First-principles data

We ran r2SCAN+rVV10 on a (1 0 0)-oriented surface of C2 Cu1 F6 O6 S2 (#2) (CS-terminated, with OF beneath) and found that its mean in-plane tensile surface stress is 0.3 N/m.

We ran r²SCAN on a neutral Ti vacancy in Ti4GeSi7 (P-1) (site 2i at 0.0 0.29 0.45, Ti-rich) and found that its E_f (unrelaxed) is 3.21 eV and its change in total magnetization is 0.0 μ_B.

We ran r²SCAN on a (1 0 0)-oriented surface of Nb11 Ta1 (#71) (Nb11 Ta1-terminated, with Nb11 Ta1 beneath) and found that its mean in-plane tensile surface stress is 2.6 N/m.

We ran r2SCAN with HSE06 band edges on a Mn dopant on a Ga site (MnGa) in CuPt-ordered Ga0.5Al0.5As (remark: further charges may be stable) and found that its number of unpaired electrons in the 0 charge state is 4 and its number of unpaired electrons in the -1 charge state is 5.